Computed values

With PBEsol, we obtain for Mg3Sc4Al in P4/mmm an average volume per atom of 22 A^3/atom.